compound; symmetry; system; theory; remark; net spin moment of the cell [μB]; largest spin moment on one atom [μB]
Cu7 Na1 O4; C2/m; Cl incorporated on the O sublattice (Cl(O)) (4-fold site), 1 in 8; DFT-r2SCAN; doubtful: the moment doesn't fit the electron count, so bands are partly filled on this k-mesh; 0.877; 0.121
alpha-lead fluoride; Pnma; Bi incorporated on the Pb sublattice (Bi(Pb)), 1 in 8; HSE03; doubtful; 0.041; 0.011
O5 Pb2 Sn1 Zn1; P3m1; Cl incorporated on the O sublattice (Cl(O)) (site 2 of 5), 1 in 20; rev-vdW-DF2; doubtful; 0.424; 0.047
antifluorite magnesium germanide; -; neutral Mg vacancy (V(Mg)), 24-atom cell; DFT-r2SCAN; doubtful; 0.295; 0.026
alumina; R3̄; Si incorporated on the Al sublattice (Si(Al)) (site 2 of 3), 1 in 16; DFT-PBE; -; 0.924; 0.332
Al3 O6 Y1; R3; neutral Y vacancy (V(Y)), 40-atom cell; optB86b-vdW; -; 2.993; 0.396
Mg1 O2 Sn1; Pm; Ga incorporated on the Mg sublattice (Ga(Mg)) (site 2 of 3), 1 in 6; r2SCAN+rVV10; doubtful; 0.161; 0.011
Al3 Ga3 P1 Sb5; P3m1; neutral Al vacancy (V(Al)) (site 1 of 3), 36-atom cell; HSE03; doubtful; 0.001; 0.000
Co3 O8 Zn2; P6₃mc; Mg incorporated on the Zn sublattice (Mg(Zn)) (4-fold site), 1 in 4; DFT-PBEsol; -; 6; 0.637
LaYNb2O8; C2; Zr substituting for Nb (site 2 of 2), 25% Zr; DFT-PBEsol; -; 0.902; 0.145
CaCN2; R-3m; B substituting for C, 1 in 8; DFT-r2SCAN; -; 1; 0.265
ordered MgSn₀.₅Si₀.₅N₂; I4̄; neutral Mg vacancy (V(Mg)) (site 1 of 2), 32-atom cell; DFT-PBEsol; -; 2; 0.309